Calculated properties

Cs₂FeSnBr₆ (cesium iron tin bromide) [#71] by r²SCAN+U+rVV10 -> volume 33.8 Å³ per atom
KFe₃F₉ (potassium iron fluoride) [#38] by r²SCAN+U -> volume 14.9 Å³ per atom
Ce-Gd-Ru compound Ce₂GdRu₂ [#15] by r²SCAN -> volume 23.1 Å³ per atom
Na₂CdPuSe₄ (sodium cadmium plutonium selenide) [#10] by r²SCAN+rVV10 -> volume 24.7 Å³ per atom
Ba3ZnGa3 [C2/m] by r²SCAN -> volume 31.8 Å³ per atom
Hf-Mn-Ga-Sn compound HfMn₆GaSn₅ [#187] by r²SCAN -> volume 18.0 Å³ per atom
YbPuO4 [R-3m] by r²SCAN -> volume 12.3 Å³ per atom
Sc₂FeSi₂ (scandium iron silicide) [#71] by r²SCAN -> volume 16.3 Å³ per atom